First-principles data

Ca2BiTaO6 (P21/m, no. 11); r2SCAN meta-GGA; average Bader volume of Ca: 12.0 Å³; average Bader volume of Bi: 17.3 Å³; average Bader volume of Ta: 9.3 Å³; average Bader volume of O: 14.3 Å³
FeB-type YPt (Pnma, no. 62); r2SCAN meta-GGA; imaginary part of the interband dielectric function at 3 eV: 15; imaginary part of the interband dielectric function at 5 eV: 7.9
SrAgIn2 (R-3m, no. 166); r2SCAN meta-GGA; imaginary part of the interband dielectric function at 0.5 eV: 22; imaginary part of the interband dielectric function at 0.75 eV: 48; imaginary part of the interband dielectric function at 1 eV: 28; imaginary part of the interband dielectric function at 1.25 eV: 20; imaginary part of the interband dielectric function at 1.5 eV: 13; imaginary part of the interband dielectric function at 2 eV: 8.2
Am4Pd3Cu (Pmm2); r2SCAN meta-GGA; ρλ along the worst axis: 26.0 ×10⁻¹⁶ Ω m²; spin polarization of the current: -24 %